Calculated properties

ScSiSe3 [R-3] by HSE06+D3(BJ) -> hole mass (harmonic mean over directions) 1.590 m_e, shear modulus (Hill average) 25.42 GPa, Young's modulus (Hill average) 62.57 GPa, elastic constant C11 115.4 GPa, elastic constant C12 26.30 GPa, elastic constant C13 13.81 GPa